{"formula": "amorphous In-Zn oxide (In:Zn = 1:5)", "case": "In atom (neighbours O at 2.02, 2.08, 2.20, 2.24, 2.26 and 2.49 Å; nearest metal Zn at 2.85 Å; 2.74 Å from the defect) at interstitial H (charge +1; as a hydroxyl; nearest metals Zn at 2.4 Å, Zn at 2.4 Å, Zn at 2.6 Å, Zn at 2.6 Å and In at 2.7 Å)", "xc": "LAK on r2SCAN geometries", "remark": "such values missed their lab check, which had only other elements; a learned potential made the glass", "¹¹⁵In C_Q [MHz]": -339, "quadrupolar asymmetry": 0.79}
{"formula": "a-InGaZnO4", "case": "In atom (bonded to 5 O; 3.63 Å from the defect) at interstitial H (charge +1; as a hydroxyl; nearest metals In at 2.5 Å, Zn at 2.5 Å, Zn at 2.5 Å, Ga at 2.8 Å and Zn at 3.1 Å)", "xc": "DFT-r2SCAN", "remark": "such values missed their lab check, which had only other elements; a learned potential made the glass", "¹¹⁵In C_Q [MHz]": -182, "quadrupolar asymmetry": 0.55}